Simulation summary

Q: What does PBEsol+DMFT give for La2Cr2O3S2 (I4/mmm, no. 139) (remark: not the ground state)?
A: The largest long-lived d-shell local moment in the paramagnetic state is 3.815 μB and the maximum instantaneous local moment of a d shell is 3.886 μB.

Task: estimate the PET-OMat-S (machine-learned potential) result for ordered CdSe0.2Te0.8 (R3m, no. 160).
Answer: G_Hill 13.53 GPa, Hill-averaged Young's modulus 36.08 GPa, elastic stiffness constant C11 57.80 GPa, elastic stiffness constant C12 26.87 GPa, elastic stiffness constant C13 23.21 GPa and elastic stiffness constant C33 62.19 GPa

Task: estimate the GGA-PBEsol result for ordered Y2NBr0.5Cl2.5 (Cm, no. 8).
Answer: heat of formation -2.2 eV/atom

Task: estimate the r2SCAN+D4 result for Ca3BPO3 (P63/mmc).
Answer: frequency of the lowest Γ-point optical mode (negative values denote imaginary frequencies) 84.56 cm^-1, average high-frequency dielectric constant 4.559, static refractive index n(0) averaged over directions 2.135 and birefringence n∥ − n⊥ relative to the optic axis -0.117

Q: What does r2SCAN+rVV10 give for Ge3O4 (P21/c) (+1.5% uniaxial strain along [001], other dimensions held)?
A: The frequency of the lowest Γ-point optical mode (negative values denote imaginary frequencies) is 105.8 cm^-1.

Q: What does optB88-vdW give for RbAuC2 (P4_2/mmc, no. 131)?
A: The volume is 27 Å^3/atom.

Q: What does HSE give for VReSb4 (Cm)?
A: The heat of formation is 0.1 eV/atom.

Q: What does HSE give for Y2CuAgC (P4/mmm, no. 123)?
A: The K0 is 92 GPa.

Q: What does GGA-PBEsol give for CdHgZn2Se4 (I-4)?
A: The electron band mass is 0.04 m_e.

Task: estimate the r²SCAN result for NaCaAlH6 (F-43m, no. 216).
Answer: frequency of the lowest Γ-point optical mode (negative values denote imaginary frequencies) -335.9 cm^-1, average high-frequency dielectric constant 3.806, static refractive index n(0) averaged over directions 1.951 and birefringence n∥ − n⊥ relative to the optic axis 0.000

Task: estimate the mBEEF result for Y3GeTe2 (C2/m).
Answer: average DOS within approximately ±0.4 eV of the Fermi level 0.333 states/eV per atom

Q: What does PET-OMAD-S (machine-learned potential) give for LaAgPb (P6_3mc, no. 186)?
A: The frequency of the lowest Γ-point optical mode (negative values denote imaginary frequencies) is 65.06 cm^-1.

Task: estimate the HISS+SOC result for CaZrTeO6 (P312).
Answer: theoretical direct gap Eg,dir 5.686 eV

Task: estimate the HSE result for Y6Cu2AlIn3 (I4mm).
Answer: theoretical Eg 0.0 eV

Q: What does HSE06+BSE give for LuIn2GaO6 (P-6m2, no. 187)?
A: The BSE refractive index at 589 nm is 2.144.

Task: estimate the PET-OMat-S (machine-learned potential) result for CaCu2P (I-4m2, no. 119).
Answer: G_Hill 29.64 GPa, Hill-averaged Young's modulus 78.31 GPa and isotropic Poisson ratio (VRH) 0.321